Computed values

Within PBE+D3(BJ), a sheet of RuOCl2 (Immm) (1-layer) is found to have an average nearest-neighbour interatomic distance of 2.114 Å, a z_max − z_min of the atomic positions of 3.243 Å, a lattice parameter a of 3.532 Å and a lattice parameter b of 3.661 Å. Within DFT (r2SCAN), the (10-10) surface plane of ordered Hg0.5Zn0.5S (P6_3mc) (slab thickness = 3.4 Å) is found to have an average nearest-neighbour interatomic distance of 2.296 Å, a height difference between the highest and lowest nuclei in the film of 2.571 Å and a minimum atomic pair distance r_min of 2.238 Å. The (0001) surface plane of C40 niobium disilicide (slab thickness = 8.8 Å) was studied in DFT (PBEsol), where its average nearest-neighbour interatomic distance equals 2.565 Å, its height difference between the highest and lowest nuclei in the film equals 6.606 Å and its minimum atomic pair distance r_min equals 2.541 Å. The (100) surface plane of BaScO2I (Cmcm) (slab thickness = 6.0 Å) was studied in DFT (PBEsol), where its average nearest-neighbour interatomic distance equals 2.346 Å, its height difference between the highest and lowest nuclei in the film equals 6.494 Å and its minimum atomic pair distance r_min equals 1.871 Å. The (110) surface plane of CsCl-type TiRu (slab thickness = 10.9 Å) was studied in DFT (PBE), where its average nearest-neighbour interatomic distance equals 2.618 Å, its height difference between the highest and lowest nuclei in the film equals 8.742 Å and its minimum atomic pair distance r_min equals 2.541 Å. Within DFT (PBE), a (0001) film of metallic lead (thickness ≈ 12 Å, Na substituted for the outermost Pb) is found to have an average nearest-neighbour interatomic distance of 3.467 Å, a z_max − z_min of the atomic positions of 8.442 Å and a minimum distance d_min from a substitution site to any atom in the rest of the slab of 3.497 Å. Within PBE+D3(BJ), a sheet of 1T-PtSe2 (P-3m1) (2 layers) is found to have an average nearest-neighbour interatomic distance of 2.518 Å, a z_max − z_min of the atomic positions of 7.596 Å and an average spacing between neighboring layers of 4.973 Å. A sheet of ordered InAlSe1.5Te1.5 (Pm) (2-layer) was studied in PBE+D3(BJ), where its average nearest-neighbour interatomic distance equals 2.604 Å, its z_max − z_min of the atomic positions equals 16.76 Å and its average spacing between neighboring layers equals 9.818 Å. Within DFT (PBE), a (001) film of ZrNi (thickness ≈ 8 Å, Al substituted for the outermost Ni) is found to have an average nearest-neighbour interatomic distance of 2.633 Å, a z_max − z_min of the atomic positions of 6.739 Å and a minimum distance d_min from a substitution site to any atom in the rest of the slab of 2.725 Å. The (10-10) surface plane of VTaC2 (R-3m) (slab thickness = 3.6 Å) was studied in DFT (PBE), where its average nearest-neighbour interatomic distance equals 2.044 Å, its height difference between the highest and lowest nuclei in the film equals 2.227 Å and its minimum atomic pair distance r_min equals 1.996 Å. Within DFT (PBE), the (10-11) surface plane of PdNi (R-3m) (slab thickness = 7.0 Å) is found to have an average nearest-neighbour interatomic distance of 2.498 Å, a height difference between the highest and lowest nuclei in the film of 6.258 Å and a minimum atomic pair distance r_min of 2.402 Å. The (100) surface of lautite (CuAsS) (Pnma) (11.4 Å film) was studied in DFT (PBE), where its average nearest-neighbour interatomic distance equals 2.267 Å, its height difference between the highest and lowest nuclei in the film equals 9.643 Å and its minimum atomic pair distance r_min equals 2.221 Å. The (010) surface plane of Sr3P4 (Fdd2) (slab thickness = 4.3 Å) was studied in DFT (r2SCAN), where its average nearest-neighbour interatomic distance equals 2.578 Å, its height difference between the highest and lowest nuclei in the film equals 2.710 Å and its minimum atomic pair distance r_min equals 2.258 Å. Within DFT (PBEsol), the (100) surface plane of ordered Sc0.6Al0.4N (C2/m) (slab thickness = 8.8 Å) is found to have an average nearest-neighbour interatomic distance of 1.993 Å, a height difference between the highest and lowest nuclei in the film of 7.596 Å and a minimum atomic pair distance r_min of 1.864 Å. A sheet of GeSb2Se4 (R3m) (1-layer) was studied in rev-vdW-DF2, where its average nearest-neighbour interatomic distance equals 2.784 Å, its z_max − z_min of the atomic positions equals 10.53 Å and its lattice parameter a equals 3.988 Å. The (11-20) surface plane of ordered Mg0.5Cd0.5S0.5Se0.5 (R3m) (slab thickness = 6.2 Å) was studied in DFT (PBEsol), where its average nearest-neighbour interatomic distance equals 2.448 Å, its height difference between the highest and lowest nuclei in the film equals 4.509 Å and its minimum atomic pair distance r_min equals 2.376 Å. The (001) surface plane of NaCl-type scandium antimonide (slab thickness = 11.8 Å) was studied in DFT (PBE), where its average nearest-neighbour interatomic distance equals 2.900 Å, its height difference between the highest and lowest nuclei in the film equals 9.124 Å and its minimum atomic pair distance r_min equals 2.851 Å. The (11-20) surface plane of Nb2CoCuSn2 (P3m1) (slab thickness = 4.3 Å) was studied in DFT (PBEsol), where its average nearest-neighbour interatomic distance equals 2.582 Å, its height difference between the highest and lowest nuclei in the film equals 3.173 Å and its minimum atomic pair distance r_min equals 2.459 Å. The (001) surface plane of C49-titanium disilicide (slab thickness = 3.6 Å) was studied in DFT (PBEsol), where its average nearest-neighbour interatomic distance equals 2.441 Å, its height difference between the highest and lowest nuclei in the film equals 1.971 Å and its minimum atomic pair distance r_min equals 2.359 Å. The (0001) surface of Fe3Ni2 (R-3m) (8.1 Å film) was studied in DFT (PBEsol), where its average nearest-neighbour interatomic distance equals 2.320 Å, its height difference between the highest and lowest nuclei in the film equals 7.028 Å and its minimum atomic pair distance r_min equals 2.294 Å. The (001) surface of TiNbN2 (I41/amd) (8.6 Å film) was studied in DFT (PBEsol), where its average nearest-neighbour interatomic distance equals 2.107 Å, its height difference between the highest and lowest nuclei in the film equals 6.778 Å and its minimum atomic pair distance r_min equals 2.030 Å. Within DFT-LDA, the (110) surface plane of bcc molybdenum (slab thickness = 8.8 Å) is found to have an average nearest-neighbour interatomic distance of 2.626 Å, a height difference between the highest and lowest nuclei in the film of 6.443 Å and a minimum atomic pair distance r_min of 2.626 Å. The (11-20) surface plane of AgInSn (P3m1) (slab thickness = 8.5 Å) was studied in DFT (PBE), where its average nearest-neighbour interatomic distance equals 2.920 Å, its height difference between the highest and lowest nuclei in the film equals 6.971 Å and its minimum atomic pair distance r_min equals 2.809 Å. The (010) surface plane of ordered CuCl0.5Br0.5 (Pmc2_1) (slab thickness = 13.2 Å) was studied in DFT (PBEsol), where its average nearest-neighbour interatomic distance equals 2.306 Å, its height difference between the highest and lowest nuclei in the film equals 11.39 Å and its minimum atomic pair distance r_min equals 2.247 Å. The (100) surface plane of strontium nickel tungstate (I4/m) (slab thickness = 8.4 Å) was studied in DFT (PBE) (remark: not the ground state), where its average nearest-neighbour interatomic distance equals 1.992 Å, its height difference between the highest and lowest nuclei in the film equals 8.253 Å and its minimum atomic pair distance r_min equals 1.778 Å. Within DFT (PBEsol), the (111) surface of LaB6 (Pm-3m) (7.2 Å film) is found to have an average nearest-neighbour interatomic distance of 1.827 Å, a height difference between the highest and lowest nuclei in the film of 5.533 Å and a minimum atomic pair distance r_min of 1.619 Å. Within DFT (PBE), the (110) surface plane of antifluorite lithium sulphide (Fm-3m) (slab thickness = 10.1 Å) is found to have an average nearest-neighbour interatomic distance of 2.419 Å, a height difference between the highest and lowest nuclei in the film of 7.980 Å and a minimum atomic pair distance r_min of 2.387 Å. A sheet of ordered Mo0.75W0.25Te2 was studied in DFT (PBEsol), where its average nearest-neighbour interatomic distance equals 2.705 Å, its z_max − z_min of the atomic positions equals 3.610 Å, its lattice parameter a equals 6.986 Å, its mean bond length at the Mo site for 6-fold coordination equals 2.705 Å and its mean bond length at the W site for 6-fold coordination equals 2.709 Å. The (001) surface plane of orthorhombic dicalcium stannide (slab thickness = 19.2 Å) was studied in DFT (PBE), where its average nearest-neighbour interatomic distance equals 3.224 Å, its height difference between the highest and lowest nuclei in the film equals 18.26 Å and its minimum atomic pair distance r_min equals 3.104 Å. Within DFT (PBEsol), the (11-20) surface of AlCu (R-3m) (8.3 Å film) is found to have an average nearest-neighbour interatomic distance of 2.541 Å, a height difference between the highest and lowest nuclei in the film of 7.046 Å and a minimum atomic pair distance r_min of 2.452 Å. Within DFT (PBEsol), the (110) surface of rock-salt BaS (Fm-3m) (15.7 Å film) is found to have an average nearest-neighbour interatomic distance of 3.085 Å, a height difference between the highest and lowest nuclei in the film of 13.20 Å and a minimum atomic pair distance r_min of 3.027 Å. The (010) surface plane of PbSnS2 (Amm2) (slab thickness = 4.1 Å) was studied in DFT (r2SCAN), where its average nearest-neighbour interatomic distance equals 2.618 Å, its height difference between the highest and lowest nuclei in the film equals 3.443 Å and its minimum atomic pair distance r_min equals 2.549 Å.